Calculations on a 2D slab of In₂Sb₄Se₄Te₅ with optB88-vdW yield a calculated largest energy gap near the Fermi level of 0.380 eV and a calculated gap between the highest occupied and lowest unoccupied levels of 0.380 eV.
With DFT (r2SCAN), we obtain for the Ga₂ZnAu₂(0001) surface (P3̄m1) (t_film = 5.3 Å) a mean nearest-neighbor separation of 2.622 Å, a slab thickness d between the centres of the outermost atoms of 3.210 Å and a shortest interatomic contact of 2.568 Å.
Calculations on Al₃AuNi₄ (P4/mmm) with DFT (LDA) yield a density of states within about 0.4 eV of the Fermi energy of 0.478 states/eV per atom.
Calculations on Mn substituting for Ti (6-fold site) in Ti3Ni4Si4 (C2/m) (1 in 9) with DFT (PBEsol) yield a substitution energy of 1.96 eV.
With DFT (PBEsol), we obtain for the Pd₅Rh(101) surface (P4/mmm) (t_film = 10.6 Å) a work function Φ of 4.95 eV.
With r2SCAN+D3(BJ)-ATM, we obtain for an In dopant on a Ge site (4-fold site) in Ir₄ScSr₂Ge₃ (P4̄m2) (1/12 substitution) a density of states within about 0.4 eV of the Fermi energy of 0.356 states/eV per atom.
Calculations on the Zn₃S₂Se(110) surface (Cmc2₁) (t_film = 3.8 Å) with r2SCAN+SOC yield a surface energy per unit area of 0.37 J/m^2.
Calculations on a Pb dopant on a Sb site in a sheet of ScSbSe₃ (1/4 substitution) with DFT (r2SCAN) (remark: doubtful) yield a work function Φ of 6.05 eV.
With PET-OMAD-S (machine-learned potential), we obtain for S substituting for Sb (site 2 of 4) in GaAl7As4Sb4 (R3m) (1 in 12) a substitution energy of -0.79 eV.
With hybrid DFT (HSE06), we obtain for spinel ZnGa2O4 (Fd-3m) a calculated largest energy gap near the Fermi level of 4.391 eV and a calculated gap between the highest occupied and lowest unoccupied levels of 4.391 eV.
With AM05, we obtain for the (010) surface of HfIn2 (Cmmm) (6.7 Å film) (remark: doubtful: it includes the strain energy of another functional's geometry) a surface energy per unit area of 1.39 J/m^2.
With hybrid DFT (HSE06), we obtain for the (100) surface of CuNiO2 (C2/m) (7.2 Å film) (remark: doubtful: this k-mesh is coarse for a metal) a CBM depth below vacuum of 3.26 eV.
With DFT (r2SCAN), we obtain for a Mn dopant on an As site in niobium arsenide (NbAs) (I4₁md) (1/18 substitution) (remark: doubtful: the moment doesn't fit the electron count, so bands are partly filled on this k-mesh) a total magnetization of the cell of 3.49 μB and a largest on-site spin moment of 3.719 μB.
Calculations on Ti2Ru3BiAs (Cm) with DFT (PBEsol) yield a calculated band gap Eg of 0.20 eV.
With HISS, we obtain for a neutral vacancy on the Nb sublattice in WNbGe₂Si₂ (P4mm) (supercell size: 24 atoms) a density of states within about 0.4 eV of the Fermi energy of 0.265 states/eV per atom.
Calculations on GaInMgTe₄ (I4̄) with hybrid DFT (HSE06) yield a calculated largest energy gap near the Fermi level of 2.146 eV and a calculated gap between the highest occupied and lowest unoccupied levels of 2.146 eV.
Calculations on an Au dopant on a Si site in triiron silicide (Fe₃Si) (Fm3̄m) (1/8 substitution) with PET-OMat-S (machine-learned potential) yield a substitution energy of 2.74 eV.
With hybrid DFT (HSE06), we obtain for the Pd₂AsSe(001) surface (P2₁/c) (t_film = 14.2 Å) a density of states within about 0.2 eV of the Fermi energy of 0.344 states/eV per atom.
Calculations on a neutral Se antisite on the S site in W₂SSeTe₂ (P3m1) (supercell size: 24 atoms) with GW (G0W0@r2SCAN) yield a calculated largest energy gap near the Fermi level of 0.820 eV and a calculated gap between the highest occupied and lowest unoccupied levels of 0.820 eV.
Calculations on the Rh₅Ta₄Mg(110) surface (P4/mmm) (t_film = 8.2 Å) with DFT (PBEsol) yield a work function Φ of 4.58 eV.
Calculations on a neutral vacancy on the Pd sublattice (site 5 of 5) in Au₃Pd₁₂Mo (P4/mmm) (supercell size: 32 atoms) with DFT (LDA) yield a density of states within about 0.4 eV of the Fermi energy of 1.113 states/eV per atom.
With DFT (r2SCAN), we obtain for a neutral Rh antisite on the Al site in Al₂CoRh (Fm3̄m) (32-atom cell, μi = μi(pure element)) a formation energy E_f of 2.77 eV.
With HISS, we obtain for the (110) surface of Ba2HgAsBi (Cmc21) (9.2 Å film) a calculated min. direct gap of 1.111 eV.
With r2SCAN+D3(BJ)+SOC, we obtain for the Zn₂SnRb₂Te₄(010) surface (C2/m) (t_film = 8.9 Å) (remark: doubtful: it includes the strain energy of another functional's geometry) a surface energy per unit area of 0.35 J/m^2.